Computed values

substitutional Cl on the O site in amorphous In-Ga-O (In:Ga = 1:1) (O site originally coordinated by two Ga at 1.98 and 2.04 Å and two In at 2.16 and 2.54 Å) was studied in r2SCAN meta-GGA (remark: a learned potential made the glass; not checked against measurements; one site in one model), where its Fermi level, counted upwards from the conduction band minimum, at which the ion takes two electrons and parts into a neutral O vacancy and a distant ion (charge +1) equals 1.28 eV. Within PBEsol ΔSCF on r2SCAN+rVV10 geometries, an F atom (bonded to Hf of the surface) of reacted ClF3 (split into ClF2 (on Hf) and F (on Hf)) on HfO2(-111) (monoclinic, hydroxylated, 2.3 terminal OH nm⁻² + 2.3 bridging OH nm⁻²) (coverage = 0.76/nm2) (remark: not checked against measurements; other products may be lower) is found to have a core-level F 1s binding-energy shift (relative to F bonded to Cl in gaseous ClF3, a mean over 3 such atoms) of -4.16 eV. Within harmonic transition-state theory on optB88-vdW//rev-vdW-DF2, H2* → 2 H* on dmpd-precovered Ru(10-15) (1.8 dmpd nm⁻²) (1.69 nm² cell, dmpd: 2,4-dimethylpentadienyl) (remark: the same calculation in rev-vdW-DF2 missed its lab check on clean surfaces' barriers; any barrier to entering the layer is left out) is found to have a log10 of the reaction probability per collision from the gas (300 °C, if the layer doesn't block it) of 0.0. Within RPBE, diffusion of B along the Rh(111)–Ti(0001) coincidence boundary (16:13 surface cells in registry, relative rotation 13.9°, titanium strained by 1.6% and 1.6%) (remark: the same calculation in r2SCAN missed its lab check; an idealized interface; metastable, as the host can rebuild around the defect) is found to have an energy of the substitutional B above the most stable state of B there of 1.32 eV. Cl in an interstitial position (Cl_i) in hexagonal NbB2 (niobium diboride) (space group P6/mmm, No. 191) (in equilibrium with Cl2 at 1 bar, compound phases excluded) was studied in RPBE on rescaled r2SCAN geometries (remark: not checked against measurements; the real crystal is probably full of vacancies, unlike this ideal one; the small cell strains the interstitial, raising its energy), where its log10 of the solubility in Cl atoms per host atom (100 °C) equals -157.9, its log10 of the solubility in Cl atoms per host atom (400 °C) equals -89.8 and its log10 of the solubility in Cl atoms per host atom (800 °C) equals -58.2. 4H-SiC (P63mc) with O on 6.25% of the Si sites (3.0×10²¹ cm⁻³) (periodic array of neutral dopants, site beside 4 C (quasi-cubic), at the undoped r2SCAN lattice, site symmetry m, no spin-orbit coupling) was studied in r2SCAN meta-GGA (remark: not checked against measurements; the structure may be peculiar to so small a cell; another form is close in energy, and other methods may prefer it), where its shift on doping of the lowest level into which the conduction band edge splits equals 0.018 eV, its spectral weight of the lowest level into which the conduction band edge splits equals 24 %, its shift on doping of the second-lowest level into which the conduction band edge splits equals 0.252 eV, its spectral weight of the second-lowest level into which the conduction band edge splits equals 27 %, its shift on doping of the third-lowest level into which the conduction band edge splits equals 0.371 eV and its spectral weight of the third-lowest level into which the conduction band edge splits equals 12 %. Within HSE06 hybrid DFT, Al on C's site next to B on C's site in C (space group Fd-3m) (charge -1, spin 1/2, about C3v symmetry, nucleus: C with 4 C at 1.51 to 1.56 Å, 4.23 Å from the atom with the most spin, mean of 3 alike) is found to have a principal ¹³C hyperfine value (smallest in size) of 2.09 MHz, a principal ¹³C hyperfine value (middle in size) of 2.20 MHz, a principal ¹³C hyperfine value (largest in size) of 5.59 MHz and a core-polarization part of the isotropic ¹³C hyperfine coupling of -0.92 MHz. Within r2SCAN meta-GGA, an O atom (bonded to 4 In at 2.10 to 2.27 Å) in a-In-Zn-O (cation ratio In:Zn = 5:1) (melt-quench model no. 4, without defects) (remark: such values missed their lab check; a learned potential made the glass) is found to have a quadrupole coupling C_Q of ¹⁷O of 2.50 MHz and a field-gradient asymmetry η of 0.45. the exit-channel complex of the gas-phase WH3Cl3 + BH3 → WH4Cl2 + BH2Cl ligand exchange (singlet state) was studied in PBE0-D3(BJ)//ωB97X-D3(BJ) (remark: not checked against measurements), where its enthalpy at 298 K relative to the separated reactants equals -119.9 kJ/mol. Within rev-vdW-DF2, the Ir(acac)(CO)2 adsorbate on iridium (211) with an Si precoverage of 2.2 per nm² (1.82 nm² cell, acac: acetylacetonate) is found to have a longest Ir-O bond length within the adsorbate of 2.35 Å, a longest C-O bond length within the adsorbate of 1.34 Å and a longest Ir-C bond length within the adsorbate of 1.98 Å. An O atom (bonded to 4 In; 2.76 Å from the defect) at an O vacancy with one H 2.4 Å away (charge -1; as H on metal; the missing O was bonded to 1 In and 2 Zn; the metals nearest to the vacant site are Zn at 1.5 Å, Zn at 1.6 Å, In at 2.4 Å, Zn at 2.8 Å and Zn at 2.9 Å) in amorphous In-Ga-Zn-O (In:Ga:Zn = 5:1:6) was studied in HSE06 on r2SCAN geometries (remark: such values missed their lab check; a learned potential made the glass; it may ionize in a larger cell; metals trap two of the electrons, and in HSE06 such forms are almost never as stable as charge +1), where its quadrupole coupling C_Q of ¹⁷O equals -1.85 MHz. F on O's site in amorphous InGaZnO4 (cooled at 3 K/ps) (mean over sites) was studied in HISS + transition-state theory with r2SCAN prefactors (remark: a learned potential made the glass; not checked against measurements; a lower hop is often missed; one hop doesn't show how mobile it is), where its log10 of the lowest-barrier hop's rate per second (charge +1, F moves to another place, at 100 °C) equals -9.7, its log10 of the lowest-barrier hop's rate per second (charge +1, F moves to another place, at 250 °C) equals -3.1 and its log10 of the lowest-barrier hop's rate per second (charge +1, F moves to another place, at 400 °C) equals 0.6. Pca2₁ ZrO2 with 6.25% La on cation sites, compensated by vacancies on 1.56% of O sites ((001) film, +3% biaxial strain, Zr30La2O63 SQS cell, homogeneous polarization switching via Pbcm with O crossing the cation planes) was studied in DFT-LDA (remark: the same calculation in r2SCAN+rVV10 missed its lab check; real films switch at far lower fields), where its intrinsic coercive field from the path's steepest slope (forward) equals 13.5 MV/cm and its intrinsic coercive field from the path's steepest slope (backward) equals 13.1 MV/cm. a 6-atom Sn cluster on Si(111), with one CH3 on each top Si atom (lowest form found, unreacted with the surface) was studied in GGA-PBEsol (remark: the same calculation in r2SCAN+rVV10 missed its lab check), where its binding energy per atom against isolated adatoms (positive if bound) equals 2.57 eV, its energy to split into adsorbed clusters of 4 and 2 atoms equals 4.40 eV and its energy to split into adsorbed clusters of 3 and 3 atoms equals 5.02 eV. Within PW6B95-D3(BJ)//ωB97X-D3(BJ), the gas-phase abstraction Pt(CH3)2(cod) + O → Pt(CH2)(CH3)(cod) + OH (cod: 1,5-cyclooctadiene) (remark: the same calculation in ωB97M-V missed its lab check on activation energies) is found to have an activation enthalpy at 298 K (from separated reactants, triplet path) of -16.8 kJ/mol. Ru replacing Sn (Ru_Sn) in cassiterite (tin dioxide) (charge +1, spin 3/2, about D2h symmetry, nucleus: O with 1 Ru at 1.95 Å and 2 Sn at 2.11 to 2.13 Å, 1.95 Å from the atom with the most spin, mean of 4 alike) was studied in r2SCAN on HSE06 geometries, where its quadrupole coupling eQVzz/h of ¹⁷O equals 5.70 MHz and its net spin on the atom (in its Voronoi cell) equals 0.140 electrons.